[HSE] SrNi₂Zn₃ (P6/mmm), Ni-site Pd, on 1 of 12 sublattice sites: ΔE_sub = -1.16 eV
[HSEsol] Bi₃SbS₆, (110)-cut slab, approximately 8 Å thick, indexed in the ordered unit cell, with O on the outermost S sites: computed direct band gap = 1.706 eV
[r²SCAN] K₂LaO₆At (Fm-3m): formation enthalpy = -1.84 eV/atom
[WC] Nb₂GaC MAX phase, Ga-site Fe, doped with 12.5% iron (remark: doubtful): net spin magnetic moment per cell = 2.491 μB
[N12] MnFe (P-6m2), (11-20) surface plane, thickness t = 4.9 Å (remark: doubtful: it includes the strain energy of another functional's geometry): surface energy per unit area = 3.41 J m⁻²
[WC] CaCoSi (P4/nmm), Co-site Mn, on 1 of 8 sublattice sites: electronic DOS in a window of about ±0.4 eV centered on the Fermi energy = 0.680 states/eV per atom
[r2SCAN+D3(BJ)] Ge2S3Se (Cm), I substituting for Se, 25% I (remark: doubtful): unit-cell parameter a = 10.93 Å
[PBEsol+DMFT] AlN (F-43m), Al-site Cr, on 1 of 27 sublattice sites: largest local d moment surviving at long times in the paramagnet = 2.812 μB, maximum short-time (τ = 0) d-shell moment = 3.007 μB
[HISS] RhAsS (Pca2₁), (010) surface plane, thickness t = 11.5 Å: ionization potential (IP) = 5.60 eV
[r²SCAN] Ta₃Nb₂CrC₆ (P3m1), neutral Cr on the Ta site (site 2 of 3), 48-atom cell, chemical potentials of the pure elements: defect formation enthalpy ΔH_f = 1.84 eV
[GGA-PBEsol] Ta₂Te₃, Te-site I (site 1 of 3) in a sheet, on 1 of 18 sublattice sites (remark: doubtful): workfunction = 4.29 eV
[HSE] Pd2Bi (Cmc21), (010) surface, 18.2 Å film: workfunction = 4.38 eV
[HISS] Co₂PtSi₂, (100)-cut slab, approximately 13 Å thick, indexed in the ordered unit cell, with Ir on the outermost Co sites: workfunction = 4.81 eV
[r2SCAN+D3(BJ)] Ti₆TeSe₅ (Cmm2): ρ = 5.917 g/cc, average nearest-neighbor distance ⟨d_NN⟩ = 2.596 Å, unit-cell parameter a = 4.821 Å, lattice parameter b = 14.47 Å, lattice parameter c = 6.514 Å, average bond length from Te to its 5 closest atoms = 2.787 Å
[HSE] TiCoAs (Pnma), Ti-site Nb, on 1 of 8 sublattice sites (remark: doubtful: it includes the strain energy of another functional's geometry): ΔE_sub = 0.76 eV
[r²SCAN] Pt₂Sn (I4/mmm), (100) surface plane, thickness t = 5.9 Å: electronic DOS in a window of about ±0.2 eV centered on the Fermi energy = 0.529 states/eV per atom